First-principles data

SnGaIn$_{10}$ (C2); MACE-MPA-0 (machine-learned potential); bulk modulus B$_0$: 34 GPa
Ge$_5$SiC$_2$ (R3m), +2% biaxial strain in (0001), no Poisson relaxation; AM05; calculated bandgap energy: 0.00 eV
AlTi (P4/nmm); r2SCAN; minimum optical phonon frequency ω$_{min}$ at the Γ point (imaginary modes negative): 113.7 1/cm
monoclinic CoGe; PW91; D(E) averaged from about 0.2 eV below to about 0.2 eV above E$_F$: 0.547 states/eV per atom